Task: estimate the DFT-PBEsol result for NaLaAuAs (space group F-43m, cubic) (remark: doubtful).
Answer: one-third of the trace of the high-frequency dielectric tensor 39.41, κ_l,avg (300 K) 1.071 W/mK, average κ_L at 300 K (isotopically pure) 1.071 W/mK and directionally averaged long-wavelength refractive index 6.278

Task: estimate the DFT-PBEsol result for GaAl2PAs2 (space group I-4m2, tetragonal) (-1% [001] uniaxial strain).
Answer: V/N 21.9 A^3/atom

Q: What does MACE-MPA-0 (machine-learned potential) give for BSiPN4 (space group R3, rhombohedral)?
A: The elastic stiffness constant C44 is 28.05 GPa, the ν_H is 0.324, the longitudinal sound velocity v_l (polycrystalline) is 9.866 km/s, the v_t (polycrystal) is 5.037 km/s and the Debye characteristic temperature from elastic data is 734.8 K.

Q: What does PBEsol+U give for BaSrCu2S2F2 (space group P4mm) (+2.4% shear strain between [110] and [001])?
A: The strain energy is 1.402 meV atom⁻¹ and the shear stress is 1.067 GPa.